Computed values

At the DFT (r2SCAN) level, ScBi3S6 [P2_1/m] shows a cell volume per atom of 23.7 Å3/atom.

At the DFT (r2SCAN) level, the (11-20) surface of HgRh4Y3 [R-3m] shows a surface energy γ of 1.37 J m-2.

According to DFT (r2SCAN), TiYB4 [Cmmm] has an E_form of -0.75 eV atom⁻¹.

According to Boltzmann equation in r²SCAN+U, with Fe's mass set to 300, CrFeMgO4 [Imma] (temperature: 300, mass of: Fe, mass: 300.0) (remark: without scattering by spins) has a b-axis κL at 300 K (r2SCAN+U, phonon BTE, one element's mass altered) of 21.36 W/(m K) and a κph ∥ c (300 K, phonon BTE, r2SCAN+U, mass of one atomic species changed) of 19.14 W/(m K).

At the DFT (r2SCAN) level, Cd8Au5 [I-42m] (non-spin-polarized) shows an E_form of -0.13 eV atom⁻¹.

According to r²SCAN+U, CoCaF6 [R-3] has a cell volume per atom of 13.1 Å3/atom.

According to DFT (r2SCAN), Ir2CaO6 [P-31m] has a density of 7.46 g/cm³, an E_compound − E_competing phases of 15 meV per atom and an atomisation energy per atom of 5.11 eV atom⁻¹.

At the Boltzmann equation in r²SCAN+rVV10, with Y's mass set to 45 level, YSc3S6 [R-3] (temperature: 300, mass of: Y, mass: 45.0) shows a κl,avg (300 K, BTE, r2SCAN, mass of one element modified) of 3.65 W/(m K), a lattice thermal conductivity along the most conductive direction at 300 K (BTE, r2SCAN, atomic mass of one element changed) of 3.78 W/(m K), a r2SCAN BTE phonon thermal conductivity κph in the direction of poorest heat conduction at 300 K, with one element assigned a different mass of 3.58 W/(m K), a lattice thermal conductivity anisotropy κ_max/κ_min at 300 K with one element's mass changed (BTE, r2SCAN) of 1.06, an orientationally averaged lattice thermal conductivity κl at 300 K with monoisotopic elements and mass substitution on one species (Peierls–Boltzmann equation, r2SCAN) of 3.65 W/(m K) and an average phonon linewidth-to-frequency ratio at 300 K from the r2SCAN Boltzmann transport equation with the mass of one element modified of 2.10 %.